Computed values

Within r2SCAN, Cs2AgVS4 in Fddd is found to have an E_f of -1.17 eV/atom.

Within r2SCAN, C15 ZrCo₂ is found to have an atomisation energy per atom of 5.24 eV/atom.

sodium trititanate (Na₂Ti₃O₇) in P2₁/m was studied in r2SCAN0 (remark: the highest polar mode's), where its frequency of the q = 0 transverse optical mode equals 957 cm^-1.

chalcopyrite cadmium tin phosphide in I-42d was studied in PBE0, where its Debye characteristic temperature equals 297 K. Experiment gives it a Debye temperature of 264 K (chalcopyrite).